{"compound": "Zn₈Ti₃SnO₁₆", "space_group": "Pm", "method": "r2SCAN meta-GGA", "density [g cm⁻³]": 5.62, "decomposition energy (negative if stable) [meV atom⁻¹]": 36, "atomisation energy per atom [eV per atom]": 4.84}
{"compound": "Pt2PbBi3", "space_group": "Pm", "method": "r2SCAN meta-GGA", "density [g cm⁻³]": 12.73, "decomposition energy (negative if stable) [meV atom⁻¹]": -2, "atomisation energy per atom [eV per atom]": 3.77, "electronic DOS g(EF) [per eV per atom]": 0.32}
{"compound": "TiRh₆SiB₃", "space_group": "P6̄m2", "method": "r2SCAN meta-GGA", "density [g cm⁻³]": 9.31, "decomposition energy (negative if stable) [meV atom⁻¹]": 193, "atomisation energy per atom [eV per atom]": 5.98, "electronic DOS g(EF) [per eV per atom]": 0.57}
{"compound": "ScMoGe", "space_group": "P4/nmm", "method": "DFT (PBEsol)", "density [g cm⁻³]": 6.85, "electronic DOS g(EF) [per eV per atom]": 0.69}
{"compound": "zinc-blende GaSb", "space_group": "F-43m", "experiment": "band gap 0.7 eV (cubic, 300 K), density 5.65 g/cm³ (zinc blende)", "method": "HSE06 hybrid DFT", "theoretical minimum direct band gap [eV]": 0.74, "density [g cm⁻³]": 5.49, "decomposition energy (negative if stable) [meV atom⁻¹]": -251}
{"compound": "monoclinic lithium manganese(III) oxide", "method": "derived from harmonic phonons (r2SCAN+U, with PBEsol+U's Born charges)", "r2SCAN+U lattice heat capacity per unit volume at 298 K in the harmonic approximation [MJ/(m³·K)]": 3.44}
{"compound": "Li₂CN₂ (lithium cyanamide)", "space_group": "I4/mmm", "method": "G0W0@r2SCAN", "theoretical min. direct gap (G0W0, incl. SOC) [eV]": 6.39, "theoretical G₀W₀+SOC gap difference Eg(direct) − Eg(fundamental) [eV]": 0.00}
{"compound": "KCuI₂", "space_group": "I4/mcm", "method": "HSE06 hybrid DFT", "theoretical E_gap [eV]": 3.8}
{"compound": "PbCl₂ (lead chloride)", "space_group": "Fm3̄m", "experiment": "PbCl2 (cotunnite, Pnma): refractive index 2.2 (at 589 nm)", "method": "r2SCAN, of the electrons alone", "double refraction": 0.000, "optical index n": 2.071}
{"compound": "ZrBeC", "space_group": "P6̄m2", "method": "phonons alone in r2SCAN, at 300 K", "electron MFP at 300 K from r²SCAN [nm]": 57.1}
{"compound": "TbTe (terbium monotelluride)", "space_group": "P6₃/mmc", "method": "r2SCAN meta-GGA", "remark": "4f moments left out", "magnetic moment [Bohr magnetons per atom]": 0.0}
{"compound": "Sr₂Sn₃Bi₃", "space_group": "R3̄m", "method": "r2SCAN, from the optical spectrum", "Drude plasma frequency [eV]": 5.51}
{"compound": "Ba₂AgGa", "space_group": "Amm2", "method": "r2SCAN meta-GGA", "cell volume per atom [Å³ per atom]": 36}
{"compound": "PdCl₂ (palladium(II) chloride)", "space_group": "C2/m", "system": "temperature: 300, bands: hse06, carriers: holes, doping: 19", "method": "strained cells' stresses (r2SCAN+rVV10)", "P-wave modulus (AMSET input) [GPa]": 33}
{"compound": "RbMgPO4", "space_group": "Pna21", "method": "r2SCAN+rVV10", "density [g cm⁻³]": 3.13, "decomposition energy (negative if stable) [meV atom⁻¹]": -21, "atomisation energy per atom [eV per atom]": 5.26}
{"compound": "CoNbO₄", "space_group": "I4₁md", "system": "temperature: 300", "method": "DFT (PBEsol)", "relative contribution of four-phonon processes to the scattering of heat-carrying modes at 300 K, from the Boltzmann transport equation with the PBEsol functional [%]": 4, "MFP above which phonons contribute half of κL at 300 K from the Boltzmann transport equation with PBEsol [nm]": 39.7}